crystal & symmetry & system & functional & SOC-included HSE06 gap of the input bands [eV] \\
\hline
TlUO$_8$HSe$_2$ & P2$_1$/c, no. 14 & - & r2SCAN's bands fitted to HSE06's (with spin-orbit coupling) & 3.63 \\
majindeite (Mo$_3$Mg$_2$O$_8$) & - & - & r2SCAN's bands fitted to HSE06's (with spin-orbit coupling) & 2.97 \\
InBa$_2$O$_3$I & P4/nmm, no. 129 & - & r2SCAN's bands fitted to HSE06's (with spin-orbit coupling) & 2.57 \\
In$_6$TeO$_{12}$ & R-3, no. 148 & - & r2SCAN's bands fitted to HSE06's (with spin-orbit coupling) & 2.87 \\
MgZn2P2 & P-3m1 & - & r2SCAN's bands fitted to HSE06's (with spin-orbit coupling) & 1.22 \\
Hg$_2$MgS$_3$ & Imm2, no. 44 & - & r2SCAN's bands fitted to HSE06's (with spin-orbit coupling) & 1.53 \\
RhTe$_6$Cl$_3$ & R-3c, no. 167 & - & r2SCAN's bands fitted to HSE06's (with spin-orbit coupling) & 1.27 \\
InGa3O6 & R3 & temperature: 900, bands: hse06, carriers: electrons, doping: 19 & r2SCAN's bands fitted to HSE06's (with spin-orbit coupling) & 3.94 \\
Pb2P2Se6 & P21/c & - & r2SCAN's bands fitted to HSE06's (with spin-orbit coupling) & 2.04 \\
ZrYO$_3$ & C2, no. 5 & - & r2SCAN's bands fitted to HSE06's (with spin-orbit coupling) & 1.19 \\
BiSb$_3$Te$_6$ & R3m, no. 160 & temperature: 600, bands: hse06, carriers: electrons, doping: 19 & r2SCAN's bands fitted to HSE06's (with spin-orbit coupling) & 0.07 \\
stannite GaZn$_2$CuSe$_4$ & - & - & r2SCAN's bands fitted to HSE06's (with spin-orbit coupling) & 1.73 \\
Rb$_2$TeS & Pnma, no. 62 & - & r2SCAN's bands fitted to HSE06's (with spin-orbit coupling) & 2.59 \\
SnHfO$_4$ & Cmmm, no. 65 & - & r2SCAN's bands fitted to HSE06's (with spin-orbit coupling) & 4.16 \\
CuLuO$_3$ & Pnma, no. 62 & - & r2SCAN's bands fitted to HSE06's (with spin-orbit coupling) & 1.69 \\
LiZn2InTe4 & I-42m & - & r2SCAN's bands fitted to HSE06's (with spin-orbit coupling) & 2.13 \\
AgKSe & P4/nmm, no. 129 & - & r2SCAN's bands fitted to HSE06's (with spin-orbit coupling) & 1.34 \\
CdMgS$_2$ & P-4m2, no. 115 & - & r2SCAN's bands fitted to HSE06's (with spin-orbit coupling) & 3.12 \\
In$_2$SbP & I-42d, no. 122 & - & r2SCAN's bands fitted to HSE06's (with spin-orbit coupling) & 0.91 \\
Mg$_4$RbP$_3$ & P4/mmm, no. 123 & - & r2SCAN's bands fitted to HSE06's (with spin-orbit coupling) & 1.92 \\
In$_4$S$_3$ & Pnnm, no. 58 & - & r2SCAN's bands fitted to HSE06's (with spin-orbit coupling) & 1.03 \\
cadmium thiogallate (Ga$_2$CdS$_4$) & - & - & r2SCAN's bands fitted to HSE06's (with spin-orbit coupling) & 3.24 \\
Nb$_2$Te$_9$ & P-1, no. 2 & - & r2SCAN's bands fitted to HSE06's (with spin-orbit coupling) & 0.91 \\
kochkarite (Bi$_4$PbTe$_7$) & - & - & r2SCAN's bands fitted to HSE06's (with spin-orbit coupling) & 0.21 \\